Calculated properties

Task: estimate the r2SCAN+rVV10 result for Ti-alloyed polar Pca2₁ Hf0.5Zr0.5O2 with Ti on 12.5% of cation sites ((001) film, +2% biaxial strain, one Hf14Zr14Ti4O64 SQS, lowest-barrier unconstrained switching path found, 32 f.u.).
Answer: volume per cation at the transition state 34.02 Å³ and theoretical energy gap (at the transition state) 3.40 eV

Task: estimate the r2SCAN+rVV10 result for orthorhombic (oIII, Pca2_1) Hf0.5Zr0.5O2 with 1.56% of its oxygen sites left vacant without charge compensation (coherent with the (111) plane of the polar phase at 0% biaxial strain, in its own most stable orientation, one SQS supercell (Hf16Zr16O63)).
Answer: cell volume normalised by the number of cation sites 33.45 Å³ and in-plane film stress, averaged over the two in-plane directions (tensile > 0) 0.2 GPa

Task: estimate the r2SCAN+rVV10 result for polar orthorhombic (Pca21) ZrO2 with La on 12.5% of the cation sites and Mo on 6.25% of the cation sites (stress-free, one quasi-random Zr26La4Mo2O64 cell).
Answer: cell volume normalised by the number of cation sites 35.53 Å³ and average anion off-centring along the polar direction, relative to the fluorite sites 0.247 angstrom

Q: What does r2SCAN+rVV10 give for Pca2₁ HfO2 with La on 6.25% and Ta on 6.25% of the cation sites (coherent with the (001) plane of the polar phase at +2% biaxial strain, in its own most stable orientation, one SQS supercell (Hf28La2Ta2O64))?
A: The cell volume normalised by the number of cation sites is 34.55 Å³ and the in-plane film stress, averaged over the two in-plane directions (tensile > 0) is 6.0 GPa.

Q: What does r2SCAN+rVV10 give for Pca2₁ ZrO2 with Si on 3.12% and Ti on 3.12% of the cation sites (zero pressure, single Zr30SiTiO64 SQS realization, uniform (no nucleation or domain walls) switching via Pbcm with through-plane O displacement past the cations) (remark: the polar phase is strongly distorted)?
A: The volume per cation at the transition state is 32.98 Å³ and the theoretical energy gap (at the transition state) is 3.55 eV.

Q: What does r2SCAN+rVV10 give for Pca2₁ ZrO2 with 6.25% Ga on cation sites, compensated by vacancies on 1.56% of O sites ((001) film, -3% biaxial strain, Zr30Ga2O63 SQS cell, homogeneous polarization switching via Pbcm with O crossing the cation planes)?
A: The volume per cation at the transition state is 32.27 Å³ and the theoretical energy gap (at the transition state) is 3.83 eV.

Q: What does r2SCAN+rVV10 give for rock salt Al0.75Sc0.25N with Zn on 8.33% of the cation sites and Ti on 8.33% of the cation sites (stress-free, one quasi-random Al28Sc12Ti4Zn4N48 cell)?
A: The cell volume normalised by the number of cation sites is 18.63 Å³.

Q: What does r2SCAN+rVV10 give for polar orthorhombic (Pca21) HfO2 with Sr on 6.25% of the cation sites and Ta on 12.5% of the cation sites (stress-free, one quasi-random Hf26Ta4Sr2O64 cell, uniform polarization reversal through the tetragonal structure)?
A: The volume per cation at the transition state is 33.62 Å³ and the theoretical energy gap (at the transition state) is 4.10 eV.

Task: estimate the r2SCAN+rVV10 result for Pca2₁ ZrO2 with 6.25% Lu on cation sites, compensated by vacancies on 1.56% of O sites ((111) film, 0% biaxial strain, one Zr30Lu2O63 SQS, lowest-barrier unconstrained switching path found, 32 f.u.).
Answer: volume per cation at the transition state 34.08 Å³ and theoretical energy gap (at the transition state) 4.20 eV

Task: estimate the r2SCAN+rVV10 result for Al- and F-doped o-Hf0.5Zr0.5O2 (Pca2₁), Al on 6.25% of cation sites and F on 3.12% of anion sites (σ = 0, single SQS configuration, Hf15Zr15Al2O62F2).
Answer: cell volume normalised by the number of cation sites 33.36 Å³ and average anion off-centring along the polar direction, relative to the fluorite sites 0.252 angstrom

Q: What does r2SCAN+rVV10 give for polar orthorhombic ZrO2 (No. 29) with 1.56% of the anions replaced by C and 1.56% of the O sites vacant to balance charge (mechanically free Zr32CO62 cell, single-domain switching, spacer layers turning polar and polar layers nonpolar)?
A: The volume per cation at the transition state is 34.09 Å³ and the theoretical energy gap (at the transition state) is 2.89 eV.

Q: What does r2SCAN+rVV10 give for polar orthorhombic (Pca21) Hf0.5Zr0.5O2 with Ba on 6.25% of the cation sites and compensating vacancies on 3.12% of the O sites ((001) film at -2% biaxial strain, one quasi-random Hf15Zr15Ba2O62 cell, uniform polarization reversal with oxygen crossing the cation planes, through Pbcm)?
A: The volume per cation at the transition state is 33.21 Å³ and the theoretical energy gap (at the transition state) is 4.06 eV.